{"formula": "YSc₂Al₂As₅", "sg": "R3m", "xc": "MACE-MPA-0 (machine-learned potential)", "E_f [eV atom⁻¹]": -0.84}
{"formula": "galena (PbS)", "sg": "Fm-3m", "xc": "rev-vdW-DF2", "ρ [g/cm^3]": 7.497, "average nearest-neighbor distance [angstrom]": 2.981, "length of lattice vector a [angstrom]": 5.963, "mean bond length between the Pb site and its 3 nearest neighbours [angstrom]": 2.981, "measured": "density = 7.5 g/cm³ (cubic), a = 5.936 Å (halite, 298 K)"}
{"formula": "BaNiZn", "sg": "Pnma", "xc": "GGA-PBE", "magnetization M [μB/atom]": 0.00}
{"formula": "BaSb₂", "sg": "P2₁/m", "xc": "GGA-PBEsol", "E_f [eV atom⁻¹]": -0.76}